First-principles data

hybrid DFT (HSE06) predicts that triclinic ReK₂BrCl₆ (space group P1) has a computed direct gap Eg^dir of 1.03 eV.

hybrid DFT (HSE06) predicts that monoclinic FeTl₃Na₃Br₈ (space group C2/m) has a computed direct gap Eg^dir of 3.59 eV and a computed electronic band gap Eg with SOC included of 3.44 eV.

DFT (r2SCAN) predicts that orthorhombic Li₄K₂SbP (space group Pmm2) has a computed direct gap Eg^dir of 1.18 eV and a computed electronic band gap Eg with SOC included of 1.16 eV.

hybrid DFT (HSE06) gives orthorhombic NpBa₂N₃ (space group Cmme) a computed direct gap Eg^dir of 0.67 eV.